First-principles data

According to r²SCAN+rVV10, a slab of GaN(0001) passivated with NH2 on ¾ of its uppermost Ga atoms and NH3 on the remaining ¼, after one-for-one replacement of NH2 by Br to a coverage of 5.7 Br/nm² (1.05 nm² slab cell) (remark: a rebuilt layer, which a real surface needn't reach; from a provisional projection; the polar slab has an unscreened field) has a ⟨ICOHP⟩ of intact Ga–N back bonds, before modification, surface Ga sites taking up 1 added Br of -5.69 eV and a back-bond strength as mean ICOHP after modification, intact Ga–N bonds of surface Ga bonded to 1 added Br of -5.70 eV.

At the r²SCAN+rVV10 level, initially bare HfN(100), after adsorbing 29.4 F per nm² (0.81 nm² cell) (remark: a rebuilt layer, which a real surface needn't reach; from a provisional projection; the slab may be too thin) shows a mean pre-modification ICOHP of the unbroken back bonds to N for a lifted surface Hf atom that binds 4 added F of -4.00 eV and a bond-averaged ICOHP after modification between a lifted surface Hf bound to 4 added F and the N neighbours to which it is still back-bonded of -4.20 eV.